Calculated properties

According to DFT (r2SCAN), As2Nb3P2Ta (Cm, monoclinic) (biaxially strained by -3.6% in the (001) plane, cell otherwise fixed) has a theoretical band gap of 0.00 eV.

According to MACE-MPA-0 (machine-learned potential), CTiV (P4/nmm, tetragonal) has an average volume per atom of 11.5 A^3/atom.